Calculations on Ag3SO4F (P-43m, No. 215) with HSE06 yield a calculated minimum vertical gap between the valence and conduction bands of 3.73 eV.